## BiGaF6 in R-3, on the lattice of BiInF6
r2SCAN results
static k value: 9

## Li2CdSiSe2Te2 in No. 42
r2SCAN results
static k value: 9

## Sn2O3 in No. 14
PBEsol results
static k value: 21

## ZnN6 in No. 5
PBEsol results
static k value: 5

## YSc4InN6 in No. 156
PBEsol results
remark: doubtful
static k value: 54

## CaBeSe2 in I-42d
PBEsol results
static k value: 24

## NaAgCdSnS4 in No. 82, lattice fixed to that of NaAgZnSnS4
r2SCAN results
static k value: 8

## CaPdO3 in No. 182
SG4 results
static k value: 11

## Li2Be2PAs in P-6m2
PBEsol results
static k value: 25

## Na2CN2 in No. 12
PBEsol results
static k value: 7

## Cd3Zn4Se7 in No. 146
PBEsol results
remark: doubtful
static k value: 11

## Ga2Se2S in No. 8
PBEsol results
remark: doubtful
static k value: 10

## K2SiCl6 in No. 225
N12 results
static k value: 8

## SrHfNb2O8 in No. 12
PBEsol results
static k value: 11

## LuBiV2O8 in No. 119
PBEsol results
static k value: 19

## ScInN2 in No. 115
PBEsol results
static k value: 12

## SrCu2O2 in I41/amd, +0.8% uniaxial strain along [110]
r2SCAN results
static k value: 14

## CdZnSi2As4 in No. 82
PBEsol results
remark: doubtful
static k value: 15

## BaSr2CaTe4 in No. 10, biaxial ε∥ = -0.5%, (100) plane
r2SCAN results
static k value: 12

## MgZnSe2 in No. 156
PBEsol results
static k value: 9

## Sr2AuBiO6 in No. 12
PBEsol results
static k value: 17

## Lu4S3O4 in Amm2, on the lattice of Y4S3O4
PBEsol results
static k value: 27

## K4SiGeP4 in No. 23, uniaxial [001] strain of +2%, laterally clamped
PBEsol results
static k value: 11

## Rb2CdF2Cl2 in No. 139, under 6 GPa
PBEsol results
static k value: 6